## LaTa2Fe3 [P4/mmm], (110) surface, 10.7 Å film
HSE06 results
magnetization M: 0.8 μB per atom

## Ba2PoMnO6(110) slab [Fm-3m, No. 225], 5.8 Å thick
PBEsol results
remark: not the ground state
magnetization M: 0.3 μB per atom

## YMnSiN(100) slab [P4/nmm, No. 129], 7.2 Å thick
PBEsol results
magnetization M: 0.5 μB per atom

## Ba4Cu4Co2O4SeS3 [Amm2, No. 38]
HSE06 results
magnetization M: 0.3 μB per atom

## Ti2MoMn3, thin (110)-oriented layer, t ≈ 8 Å, outermost Mn atoms replaced with Fe
r²SCAN results
remark: doubtful
magnetization M: 0.4 μB per atom

## Cs2KMoBrCl5 [I4mm, No. 107]
DD-r2SCANH results
magnetization M: 0.3 μB per atom

## MoRhCo2(11-20) slab [P3m1, No. 156], 6.6 Å thick
PBEsol results
magnetization M: 0.8 μB per atom

## Fe2PtAl3 [P4/mmm], (110) surface, 8.2 Å film
PBEsol results
magnetization M: 0.4 μB per atom

## Fe2Co2Al7(010) slab [C2/m, No. 12], 3.7 Å thick
HSE03 results
magnetization M: 0.8 μB per atom

## Ti5Co4Al(110) slab [P4/mmm, No. 123], 6.1 Å thick
PBEsol results
magnetization M: 0.0 μB per atom

## U2PN2 [P-3m1, No. 164]
PBEsol+SOC results
magnetization M: 0.2 μB per atom

## Ru3Ir2Co(10-10) slab [P-3m1, No. 164], 6.9 Å thick
r²SCAN results
magnetization M: 0.5 μB per atom

## MnFe3(0001) slab [P63/mmc, No. 194], 3.9 Å thick
TM results
magnetization M: 3.1 μB per atom

## MnRhP [Pnma], (001) surface, 7.0 Å film
r²SCAN results
magnetization M: 1.3 μB per atom

## CoPdNi4(11-20) slab [P3m1, No. 156], 5.1 Å thick
HSE06 results
remark: doubtful: the run may have ended in a false, metastable or unconverged electronic or spin state
magnetization M: 1.0 μB per atom

## Hf4RuCo [P4/mmm]
PBEsol results
magnetization M: 0.0 μB per atom

## Mn6Ge2P [P-62m], (10-10) surface, 5.5 Å film
r2SCAN+rVV10 results
magnetization M: 2.3 μB per atom

## Ru2CoAl3(100) slab [P4/nmm, No. 129], 6.2 Å thick
HSE06 results
magnetization M: 0.2 μB per atom

## Hf5Fe4Pd(101) slab [P4/mmm, No. 123], 9.1 Å thick
HSE06 results
magnetization M: 0.5 μB per atom

## Mo2IrNiGe2(001) slab [P-4m2, No. 115], 18.9 Å thick
HSEsol results
magnetization M: 0.3 μB per atom

## BaFeSi3(100) slab [I4mm, No. 107], 8.5 Å thick
r²SCAN results
magnetization M: 0.4 μB per atom

## RbCrVCl6 [P312, No. 149]
r²SCAN results
magnetization M: 0.7 μB per atom

## Mn3Si (trimanganese silicide) [Pmmn, No. 59], (100) surface plane, 4.1 Å thick
HSE06 results
magnetization M: 2.8 μB per atom

## MnFe2CoNi2(110) slab [P4mm, No. 99], 6.9 Å thick
HSE06 results
magnetization M: 2.3 μB per atom

## MnCo5Ga4(101) slab [P4/mmm, No. 123], 11.1 Å thick
r2SCAN+rVV10 results
remark: doubtful: the run may have ended in a false, metastable or unconverged electronic or spin state
magnetization M: 0.8 μB per atom

## Tl2MnCl2Br4(101) slab [I4/mmm, No. 139], 17.1 Å thick
PBEsol results
magnetization M: 0.3 μB per atom

## Fe3CoNi6(010) slab [P21/m, No. 11], 8.0 Å thick
HSE06 results
magnetization M: 1.7 μB per atom

## ZrMn6AlIn5 [P-6m2, No. 187]
r²SCAN results
magnetization M: 1.6 μB per atom

## UCuPO(100) slab [P4/nmm, No. 129], 5.6 Å thick
PBEsol results
magnetization M: 0.5 μB per atom

## Fe2Rh6B [Fm-3m, No. 225]
PBEsol results
magnetization M: 0.9 μB per atom

## TiFeCoSn(110) slab [F-43m, No. 216], 8.5 Å thick
r²SCAN results
remark: doubtful
magnetization M: 0.8 μB per atom

## inverse Heusler Fe2CoSi [F-43m], (110) surface, 3.9 Å film
HISS results
magnetization M: 2.0 μB per atom